monoclinic Al2InGaN4 in C2/m (+0.75% uniaxial deformation along [001]) was studied in GGA-PBEsol, where its strain-induced change in total energy equals 0.555 meV atom⁻¹ and its uniaxial stress (tension positive) equals 2.520 GPa.
α-Ga2O3 in R-3c (+2.4% biaxial strain in the (10-10) plane) was studied in GFN1-xTB (tight binding), where its strain-induced change in total energy equals 4.593 meV atom⁻¹ and its avg. in-plane stress (+ = tension) equals 2.368 GPa.
Within GGA-PBEsol, cubic Cr2Ti in Fd-3m (-2.4% uniaxial deformation along [111]) is found to have a strain-induced change in total energy of 5.386 meV atom⁻¹ and a uniaxial stress (tension positive) of -5.343 GPa.
orthorhombic CrGa2TeO8 in Cmmm (+2.4% biaxial strain parallel to (001)) was studied in r2SCAN meta-GGA (remark: doubtful: two programs disagree under PBEsol), where its strain-induced change in total energy equals 13.14 meV atom⁻¹.
NbS3-I in P-1 (-1.6% biaxial strain in the (001) plane) was studied in r2SCAN+D3(BJ), where its strain-induced change in total energy equals 5.835 meV atom⁻¹ and its avg. in-plane stress (+ = tension) equals -2.981 GPa.
Within GGA-PBEsol, Ru2Al3 in I4/mmm (-0.75% uniaxial strain along [100]) is found to have a strain-induced change in total energy of 0.671 meV atom⁻¹ and a uniaxial stress (tension positive) of -2.132 GPa.
Within PET-OMat-S (machine-learned potential), α-magnesium sesquicarbide (+1% biaxial strain parallel to (001)) is found to have a strain-induced change in total energy of 1.578 meV atom⁻¹ and an avg. in-plane stress (+ = tension) of 1.983 GPa.
trigonal AlCuF6 in P-3 (ε_biax = -2.4% in the (0001) plane, all other strains zero) was studied in MACE-MPA-0+D3(BJ) (machine-learned potential), where its strain-induced change in total energy equals 3.191 meV atom⁻¹ and its avg. in-plane stress (+ = tension) equals -1.940 GPa.
gray arsenic (-1.2% biaxial strain parallel to (0001)) was studied in rev-vdW-DF2, where its strain-induced change in total energy equals 2.774 meV atom⁻¹ and its avg. in-plane stress (+ = tension) equals -1.730 GPa.
double perovskite ZnUBa2O6 (ε_biax = +4.5% in the (001) plane, all other strains zero) was studied in PBEsol+SOC, where its strain-induced change in total energy equals 40.31 meV atom⁻¹ and its avg. in-plane stress (+ = tension) equals 8.367 GPa.
Within r2SCAN meta-GGA, RbGaHf2O6 in P4/mmm (+1.5% biaxial strain in the (110) plane) (remark: doubtful: two programs disagree under PBEsol) is found to have a strain-induced change in total energy of 6.258 meV atom⁻¹.
Within r2SCAN meta-GGA, Co2RhNi2Al5 in Amm2 (+1% biaxial strain in the (010) plane, other dimensions held) is found to have a strain-induced change in total energy of 3.311 meV atom⁻¹ and an avg. in-plane stress (+ = tension) of 4.417 GPa.
Within PET-OMat-S (machine-learned potential), orthorhombic NbTi2Sb in Ama2 (-1.5% biaxial strain parallel to (001)) is found to have a strain-induced change in total energy of 3.808 meV atom⁻¹ and an avg. in-plane stress (+ = tension) of -2.321 GPa.
rhombohedral InGeTe3 in R-3 (ε_biax = -4.5% in the (0001) plane, all other strains zero) was studied in PET-MAD-S 1.6+D3(BJ) (machine-learned potential), where its strain-induced change in total energy equals 40.85 meV atom⁻¹ and its avg. in-plane stress (+ = tension) equals -5.146 GPa.
Within GFN1-xTB (tight binding), SnGe3Si6 in Imm2 (+0.75% shear strain between [001] and [010]) is found to have a strain-induced change in total energy of 0.170 meV atom⁻¹ and a shear stress of 0.309 GPa.
Within MEAM (force field), monoclinic Ni7Co2Fe3 in C2 (-2% biaxial strain parallel to (001)) is found to have a strain-induced change in total energy of 11.64 meV atom⁻¹ and an avg. in-plane stress (+ = tension) of -8.730 GPa.
RuB in P-6m2 (-1.6% uniaxial strain along [11-20]) was studied in PET-OMAD-S (machine-learned potential), where its strain-induced change in total energy equals 3.556 meV atom⁻¹ and its uniaxial stress (tension positive) equals -7.148 GPa.
Within r2SCAN+D3(BJ), Cs2U2O7 in C2/m (+2.25% biaxial strain in the (001) plane, other dimensions held) is found to have a strain-induced change in total energy of 13.20 meV atom⁻¹ and an avg. in-plane stress (+ = tension) of 4.451 GPa.
monoclinic HfSn2F8 in C2/m (ε_biax = +1.5% in the (001) plane, all other strains zero) was studied in rev-vdW-DF2, where its strain-induced change in total energy equals 1.044 meV atom⁻¹ and its avg. in-plane stress (+ = tension) equals 1.309 GPa.
Within SevenNet-l3i5 (machine-learned potential), orthorhombic ZnHg4Se4Te in Imm2 (+1% biaxial strain parallel to (001)) is found to have a strain-induced change in total energy of 0.710 meV atom⁻¹ and an avg. in-plane stress (+ = tension) of 0.372 GPa.
Ge3Si2C in P3m1 (+2% biaxial strain in the (10-10) plane, other dimensions held) was studied in PET-OMAD-S (machine-learned potential), where its strain-induced change in total energy equals 9.890 meV atom⁻¹ and its avg. in-plane stress (+ = tension) equals 4.184 GPa.
tetragonal MnLaGe in P4/nmm (+2% uniaxial deformation along [001]) was studied in DFT-LDA, where its strain-induced change in total energy equals 0.932 meV atom⁻¹ and its uniaxial stress (tension positive) equals 0.641 GPa.
monoclinic RuZr4Si4 in C2/m (applied [010]–[001] shear of +3.6%) was studied in PET-OMat-S (machine-learned potential), where its strain-induced change in total energy equals 9.239 meV atom⁻¹ and its shear stress equals 4.754 GPa.
36H-silicon carbide in P3m1 (+0.5% biaxial strain parallel to (0001)) was studied in Vashishta (force field), where its strain-induced change in total energy equals 0.723 meV atom⁻¹ and its avg. in-plane stress (+ = tension) equals 2.223 GPa.